Simulation summary

compound; symmetry; method; remark; bulk modulus [GPa]
Bi2S2Se; #71; PBEsol; -; 40
Ca3ZnAl3Cd2; #189; SevenNet-0 (machine-learned potential); doubtful: it relaxed to a cell whose proportions differ from the given one's by over 8%; 44
SrCaPt2Ga; #44; PBEsol; -; 81
Fr2CuAgTiSe4; C222; HISS+SOC; -; 24